First-principles data

- tetragonal Ba3ScGe (space group No. 129): DFT (r2SCAN) compression modulus 15 GPa
- monoclinic Ca4FeO5 (space group No. 12): r²SCAN+U compression modulus 123 GPa